First-principles data

Task: estimate the r2SCAN+rVV10 result for the reaction Si-O + HF → Si-F + H-O of one molecule with one Si-O bond in p-OSG (SiCOH) with 2 CH3 per 3 Si (cell composition Si$_{27}$C$_{18}$O$_{45}$H$_{54}$) (at one 1.62 Å bond picked for a low transition state, with the attacked Si bonded to 3 O and 1 C, and the leaving O to 2 Si at an angle of 136° to the bond) (remark: not checked against measurements; the glass is a bond-switching model).
Answer: energy of the molecule beside the bond before it reacts (relative to the free gas and the empty glass) -0.49 eV

Task: estimate the r2SCAN+rVV10 result for the reaction Si-H + HCl → Si-Cl + H2 of one molecule with one Si-H bond in amorphous SiCN:H dielectric whose H atomic fraction is 39% (represented by Si$_{36}$N$_{22}$C$_{28}$H$_{54}$) (at one 1.49 Å bond picked for a low transition state, with the attacked Si bonded to 1 H, 1 N and 2 C, and the leaving H to 1 Si) (remark: not checked against measurements; the glass is a bond-switching model).
Answer: energy of the molecule beside the bond before it reacts (relative to the free gas and the empty glass) -0.39 eV